We ran HSE06 on r²SCAN geometries on 4H-SiC (P63mc) with Zn on 2.78% of the Si sites (1.3×10²¹ cm⁻³) (periodic array of neutral dopants, site beside 4 C (hexagonal), at the undoped r2SCAN lattice, site symmetry 3m, no spin-orbit coupling) (remark: not checked against measurements; another form is close in energy, and other methods may prefer it; the valence band edge is ill-defined) and found that its energy of the lowest majority-spin VBM-derived level relative to the undoped VBM is -0.344 eV, its majority-spin spectral weight of the lowest VBM sublevel is 25 %, its shift due to doping of the second-lowest majority-spin level arising from the splitting of the valence band maximum (VBM) is 0.133 eV and its spectral weight of the second-lowest-energy component of the split valence band maximum in the majority-spin channel is 72 %.
When the band of the Si-O stretch of O bonded to Mo and Si (mixed with the Mo-O stretch of O bonded to Mo and Si; one mode per cell) at the reacting site after the step O-MoCl4* + H2S → O-MoCl3(SH)* + HCl (earlier: MoCl5 binds at O-H and loses Cl as HCl) on (101)-oriented alpha-cristobalite SiO2 with 4.9 Q3 Si-OH surface sites per nm² (1.6 nm² surface cell) is calculated with DFT-PBEsol (remark: the product may have lower forms), the mean length of the bonds involved in the stretch is 1.672 Å.
When a surface Hf atom (bonded to 4 F and 4 O; 2.2 Å below the adsorbate-free surface's top heavy atom) beside intact adsorbed SiH3(NiPr2) on fluorinated monoclinic HfO2(-111), with 18.3 F per nm² (coverage 0.76 per nm²) is calculated with r²SCAN ΔSCF on r²SCAN+rVV10 geometries (remark: its lab check passed, but had no case like this; the surface is metastable, as it has a lower form; its calibration, in a metal, may not carry over; a bond of the surface opens; less sure, as electrons probably drifted into a level that the hole pulls down; less sure for a transition metal in a compound), the BE(Hf 4f7/2) relative to E_vac of the surface prior to adsorption (single-line experimental calibration) is 24.61 eV.
We ran HSE06 on r²SCAN geometries on an O atom (bonded to 1 In, 1 Ga and 2 Zn; 3.69 Å from the defect) at interstitial H (charge +1; as a hydroxyl; nearest metals Ga at 2.4 Å, Ga at 2.5 Å, Zn at 2.6 Å, Zn at 2.7 Å and Ga at 2.9 Å) in a-In–Ga–Zn–O with cation ratio In:Ga:Zn = 1:3:6 (remark: such values missed their lab check; a learned potential made the glass) and found that its ¹⁷O QCC (C_Q) is 5.16 MHz.
When a C atom (in a molecule with no bond to the surface; bonded to H, 2 C and Ru; one of 8 alike) of intact adsorbed Ru(EtCp)2 on bare NiAl (110) substrate (at a coverage of 1.08/nm²) is calculated with PBEsol ΔSCF on r²SCAN+rVV10 geometries (remark: not checked against measurements; the hole is probably overscreened in this small cell), the core-level C 1s binding-energy shift (relative to C bonded to H, 2 C and Ru in gaseous Ru(EtCp)2, a mean over 8 such atoms, after adding the adsorbate-free surface's work function) is -0.82 eV.
When the reaction Si-O + H2S → Si-SH + H-O of one molecule with one Si-O bond in a-Si2N2O (in the TS for cleavage of one 1.63 Å bond selected for a low saddle-point energy, between the attacked Si (bonded to 3 O, 1 N) and the leaving O (bonded to 2 Si, bond angle 122°)) is calculated with r²SCAN+rVV10 (remark: a learned potential made the glass; the attacked bond doesn't fully break), the ν_imag (rest of the glass frozen) is 1102 1/cm, the r(Si_attacked–O_leaving) is 1.82 Å, the Si–S distance (attacked atom to the molecule's S) is 2.31 Å, the S(molecule)–H(transferred) distance is 1.60 Å and the distance between the leaving O and the transferred H is 1.27 Å.
We ran optB88-vdW//rev-vdW-DF2 on N2O(ads) → NO(ads) + N(ads) on Ir(111) with 1.9 nm⁻² of preadsorbed hexafluoroacetylacetonate (1.61 nm² cell, hfac: hexafluoroacetylacetonate) (remark: the same calculation in rev-vdW-DF2 missed its lab check on clean surfaces' barriers; the barrier may be far too high, as the top wasn't joined to the reactant; no saddle, as the path falls straight to the products) and found that its E_max(proposed path) − E(adsorbed reactant) is 0.29 eV, its maximum energy along the proposed path relative to the separately adsorbed products is 1.45 eV and its top of the proposed energy profile, with the gas-phase reactant as the zero of energy is -0.18 eV.
We ran DFT-r2SCAN on diffusion of interstitial hydrogen in cubic Ni1 Si2 [#225] (at the highest-energy saddle point for 3D diffusion, H coordinated by 2 Si and 2 Ni) and found that its partial charge on hydrogen from Bader analysis is -0.63 e and its Bader atomic volume of hydrogen is 4.8 Å^3.
When potassium at the titanium position in cubic C1 Ti1 [#225] (element-rich limits at μ_i = μ_i(pure element) or where a vacancy formation energy reaches zero, other compounds neglected) is calculated with DFT-r2SCAN (remark: not checked against measurements), the solution energy of K under Ti-rich conditions, relative to bulk K is 10.62 eV and the solution energy of K under C-rich conditions, relative to bulk K is 9.82 eV.
When a substitutional silicon impurity in cubic Ag [#225] is calculated with optB86b-vdW on r²SCAN geometries (remark: not checked against measurements), the solution energy of Si relative to bulk Si is 0.57 eV.
We ran r²SCAN molecular dynamics on the recoil ejection of AlF from the surface of (110) surface of aluminum, initially bare, with 2.2 fluorine atoms added per square nanometer (T = 0 K, supercell area 0.90 nm², one trajectory following a 2.483 eV outward normal recoil of the whole AlF species, with its Al atom 1.67 Å deeper than the topmost atom and 7 Al–Al bonds to the surface) and found that its E_kin,⊥(AlF) at t = 16.58 fs is 2.13 eV, its E_kin,⊥(AlF) at t = 35.56 fs is 1.49 eV, its E_kin,⊥(AlF) at t = 58.45 fs is 0.94 eV, its E_kin,⊥(AlF) at t = 84.6 fs is 0.60 eV, its E_kin,⊥(AlF) at t = 120.56 fs is 0.35 eV and its E_kin,⊥(AlF) at t = 166.33 fs is 0.22 eV.
When Pd on Ga's site in wurtzite GaN [P63mc] (charge 0, spin 3/2, about C3v symmetry, nucleus: Ga with 4 N at 1.94 to 1.95 Å, 3.21 Å from the atom with the most spin, mean of 3 alike) is calculated with DFT-HSE06 (remark: the isotropic part lacks core polarization), the ⁶⁹Ga isotropic hyperfine coupling is -8.31 MHz and the ⁶⁹Ga anisotropic hyperfine parameter b (A∥ = a + 2b) is 0.73 MHz.
We ran DFT-HSE06 on I on Ge's site in diamond-cubic Ge [Fd-3m] (charge +1) (remark: rough, as its electronic state depends on the k-points; the force constants are rough) and found that its stretching force constant between iodine and each of its 4 nearest germanium atoms is 1.4 eV/Å².
When cobalt at the aluminum position in rhombohedral perovskite LaAlO3 is calculated with DFT-r2SCAN, the on-site magnetic moment of Co in the +1 charge state, integrated over the PAW sphere is 0.88 Bohr magnetons, the on-site magnetic moment of Co in the -1 charge state, integrated over the PAW sphere is 2.64 Bohr magnetons and the on-site magnetic moment of Co in the -2 charge state, integrated over the PAW sphere is 1.98 Bohr magnetons.
We ran DFT-r2SCAN on an In atom (bonded to 5 O; to 6 O without the defect; 3.85 Å from the defect) at an O vacancy (charge +2; the missing O was bonded to 1 Ga and 3 Zn; nearest metals Zn at 2.3 Å, Zn at 2.4 Å, Zn at 2.6 Å, Ga at 3.0 Å and Zn at 3.4 Å) in amorphous In-Ga-Zn oxide (In:Ga:Zn = 2:1:3) (remark: such values missed their lab check, which had only other elements; a learned potential made the glass) and found that its C_Q(¹¹⁵In) is -359 MHz and its asymmetry η_Q of the quadrupole coupling tensor is 0.55.
When solute V atoms in hexagonal B2 Ti1 [#191] (element-rich limits at μ_i = μ_i(pure element) or where a vacancy formation energy reaches zero, other compounds neglected) is calculated with DFT-r2SCAN (remark: this method missed its lab check; may not be converged with the cell's size; this route is in doubt), the equilibrium activation energy for diffusion by the Ti vacancy mechanism, relative to its most stable site (Ti-rich limit) is 10.93 eV and the equilibrium E_a for Ti-vacancy-assisted diffusion from the ground-state site, B-rich is 7.57 eV.
When the reaction SiH2I2* → SiH2I* + I* on Si-terminated MnP-type RhSi(011) (axes b < a < c) precovered with 8.8 Cl per nm² (1.58 nm² cell) is calculated with RPBE//rev-vdW-DF2 (remark: a lower path may have been missed; the reactant is unbound in this method, so this means little), the activation barrier relative to the adsorbed reactant is 0.93 eV.
We ran DFT-HSE06 on a Ge vacancy near the interface of GeO2 on Ge(001) (0.1 Å into the amorphous GeO2 from interface 2, at a site bonded to 1 Ge + 3 O) (remark: one site in one model; one charge is only metastable; the defect moves or rebonds away from this site; includes a wider rearrangement of the stack; this method missed its lab check) and found that its E(0/-2) − E_V, with E_V of amorphous GeO2 is 4.45 eV and its depth of the (0/-2) defect level below the conduction band edge of amorphous GeO2 is 0.73 eV.
We ran r²SCAN+rVV10 on initially clean NiSi(010) (Pnma setting, b the shortest axis) after adsorption of 14.2 Br/nm² (1.13 nm² supercell) (remark: a rebuilt layer, which a real surface needn't reach; the starting surface has a lower form) and found that its mean Bader charge of lifted surface Si bonded to 4 Br from the added atoms, before modification is 0.29 e and its post-modification mean Bader charge, lifted surface Si bonded to 4 added Br is 2.65 e.
When Cr on Hf's site in HfZrO4 [Pc] (net spin 3 μB at charge -1 and 4 μB at charge -2) is calculated with HISS (remark: such values missed their lab check), the E(q = -1, R_eq of q = -2) − E(q = -1, R_eq of q = -1) is 1.57 eV, the HR factor, q = -1, starting at the q = -2 geometry is 31, the ħω_eff, charge state q = -1, along the -1/-2 configuration coordinate is 47 meV, the E(q = -2, R_eq of q = -1) − E(q = -2, R_eq of q = -2) is 1.61 eV, the HR factor, q = -2, starting at the q = -1 geometry is 39 and the ħω_eff, charge state q = -2, along the -1/-2 configuration coordinate is 38 meV.
When an O atom (bonded to 3 In; 3.00 Å from the defect) at an O vacancy with one H 3.7 Å away (charge -1; as H on metal; the missing O was bonded to 2 In and 1 Ga; the metals nearest to the vacant site are In at 2.0 Å, In at 2.0 Å, In at 3.4 Å, In at 3.4 Å and In at 3.5 Å) in amorphous indium-gallium oxide (3:1 In:Ga) is calculated with DFT-r2SCAN (remark: such values missed their lab check; a learned potential made the glass; metals trap two of the electrons, and in HSE06 such forms are almost never as stable as charge +1), the ¹⁷O QCC (C_Q) is 4.01 MHz and the asymmetry η_Q of the quadrupole coupling tensor is 0.33.
When an Al atom (bonded to 4 O at 1.78 to 1.90 Å and 1 Mo at 3.14 Å; 2.2 Å from the defect's centre; 2.4 Å into the amorphous Al2O3 from the electrode's outer plane) at an O vacancy (1.2 Å outside the electrode's outer plane) in a stack of amorphous Al2O3 film with Mo(110) top and bottom electrodes and 6.2 × 10¹⁴ cm⁻² of extra oxygen is calculated with LAK ΔSCF on r²SCAN geometries (remark: atoms' shifts narrowly missed their lab check; one small model of the interface; the stack has a lower, rebuilt form; the frozen core made Al's shifts 12% off in test molecules), the ΔBE (Al 2p, same atom, with defect minus without) is -0.34 eV.
When the reaction MoO(OH)Br2* + H* → MoOBr2* + H2O* on Mo/Si-terminated tetragonal MoSi2(110) is calculated with RPBE//rev-vdW-DF2 (remark: the saddle is only one stage's, and another may be higher; DFT didn't follow the whole path), the barrier height from the separately adsorbed reactants is 1.64 eV.
We ran ωB97X-D3(BJ) on the ReF6 + HI → ReF5I + HF protolysis transition state in the gas phase (on the doublet potential energy surface) and found that its r_Re–F (breaking bond) is 2.03 Å, its Mayer bond order of the breaking Re–F bond is 0.65, its r_H–I (breaking bond) is 1.71 Å, its Mayer bond order of the breaking H–I bond is 0.73, its length of the forming Re–I bond is 2.87 Å and its Mayer bond order of the incipient Re···I bond is 0.67.
We ran r²SCAN+rVV10 on a shorted capacitor of tetragonal (P4mm) KNbO3 (001) between Rh(001) electrodes (16 cation planes thick, ending in NbO2 below and KO above, fcc Rh strained to fit the film, abrupt single-domain model, polarized toward the top interface, reached by spontaneous reversal from the opposite polarity, planes counted from the interface that the polarization points away from) (remark: not checked against measurements) and found that its local density of states at the Fermi energy in cation plane 13 is 0.0037 per eV per cation, its local density of states at the Fermi energy in cation plane 14 is 0.00034 per eV per cation, its local density of states at the Fermi energy in cation plane 15 is 0.056 per eV per cation and its local density of states at the Fermi energy in cation plane 16 is 0.045 per eV per cation.
We ran r²SCAN ΔSCF on HSE06 geometries on an In atom (bonded to 5 O at 2.08 to 2.24 Å; 2.5 Å from the defect's centre; 7.0 Å into the amorphous In3GaZn2O8 from the other interface) at an O vacancy with added 2 H (charge +4; 6.8 Å into the amorphous In3GaZn2O8 from the interface) in a stack of amorphous Al2O3 on an amorphous In3GaZn2O8 substrate (remark: atoms' shifts narrowly missed their lab check; one small model of the interface; includes a wider rearrangement of the stack; an unsure alignment; the passivant doesn't stay bonded at the defect; the defect has rebonded away from its first site) and found that its ΔBE (In 3d, same atom, with defect minus without) is 1.34 eV.
When silver at the gallium position in cubic GaAs (μ_tot(q = -1) = 1 μB, μ_tot(q = -2) = 0 μB) is calculated with DD-r²SCAN, the ΔQ in the one-dimensional configuration coordinate diagram (-1/-2) is 1.96 amu^½ Å and the max. atomic displacement, -1/-2 is 0.07 Å.
When W on Zr's site in monoclinic ZrO2 [P21/c] (charge +1, spin 1/2, about C1 symmetry, nucleus: W with 7 O at 1.91 to 2.24 Å, part of the defect and with the most spin) is calculated with DFT-HSE06 (remark: transition-metal guests' couplings missed their lab check; much of the isotropic part may be the PAW potential's error; the PAW potential made test molecules' isotropic parts too large; the orbital term is left out, and may be large; the isotropic part lacks core polarization; in a test radical the isotropic part was over 25% off the all-electron value), the ¹⁸³W hyperfine tensor principal value of smallest magnitude is -99.5 MHz, the principal ¹⁸³W hyperfine coupling constant (second largest in magnitude) is -186 MHz and the ¹⁸³W hyperfine coupling A_zz (principal component with the largest absolute value) is -229 MHz.
We ran transition-state theory with Eckart tunneling on PW6B95-D3(BJ)//ωB97X-D3(BJ) on the reaction of Ta(CH3)3Cl2 with CH3SH to form Ta(CH3S)(CH3)2Cl2 and CH4 in the gas phase (remark: the same calculation in ωB97M-V missed its lab check on rates) and found that its log10 k at 100 °C (high-pressure limit, k in cm³ molecule⁻¹ s⁻¹) is -23.2, its log10 k at 200 °C (high-pressure limit, k in cm³ molecule⁻¹ s⁻¹) is -21.6, its log10 k at 300 °C (high-pressure limit, k in cm³ molecule⁻¹ s⁻¹) is -20.4 and its log10 k at 400 °C (high-pressure limit, k in cm³ molecule⁻¹ s⁻¹) is -19.6.
We ran DFT-r2SCAN on rhenium in place of an tantalum atom in amorphous Ta75Si25 (mean of the per-site values) (remark: a learned potential made the glass) and found that its atoms-in-molecules (AIM) charge on Re is -1.25 e, its volume of the Bader basin of Re is 20.4 Å^3, its magnetic moment per Re atom is 0 Bohr magnetons and its nearest-neighbour distance from Re is 2.43 Å.
When the reaction Si3H8* → SiH3SiH2* + SiH3* on Co/Si-terminated CoSi(100) precovered with 8.5 Cl per nm² (supercell area of 1.17 nm²) is calculated with harmonic transition-state theory on optB88-vdW//rev-vdW-DF2 (remark: the same calculation in rev-vdW-DF2 missed its lab check on clean surfaces' barriers; the surface itself rearranges; no saddle, and the path may rise further), the decadic logarithm of the reactive sticking coefficient at 300 °C in the absence of blocking by the layer is -21.4.
We ran r²SCAN+rVV10 on an NbOI2-type monolayer of NbOFCl (F above, Cl below) (in a form with the cell's two metals shifted opposite ways, on its own relaxed lattice) (remark: not checked against measurements) and found that its E − E_polar is -4.83 meV per 8-atom cell.